Computed values

Within DFT-PBEsol, the yttrium palladium silicide Y2Pd5Si2 (P4/mmm) is found to have an elastic constant C33 of 224.6 GPa, an elastic constant C44 of 79.08 GPa, a Poisson's ratio (Voigt–Reuss–Hill average) of 0.314, a speed of sound (longitudinal, polycrystalline) of 5.203 km s⁻¹, a polycrystalline transverse sound velocity of 2.712 km s⁻¹ and a Debye temperature ΘD from the average sound velocity of 353.7 K. Within DFT-PBEsol, the yttrium copper oxide YCuO3 (Pm-3m) is found to have an average volume per atom of 10.4 Å³ per atom. the Sc-Ag-Zn-In compound Sc4AgZn2In (R-3m) was studied in AM05, where its near-Fermi-level density of states (DOS, window half-width ≈ 0.2 eV) equals 0.889 states/eV per atom. Within DFT-PBEsol, Sn2CrTe2F2 (P-4m2) (+1.5% equibiaxial strain in (001)) (remark: not the ground state) is found to have a near-Fermi-level density of states (DOS, window half-width ≈ 0.4 eV) of 0.562 states/eV per atom, a maximum spin magnetic moment on a single atom of 3.406 μ_B, a ΔE vs. the undeformed cell of 1.871 meV atom⁻¹ and an average in-plane stress (tensile positive) of 0.818 GPa.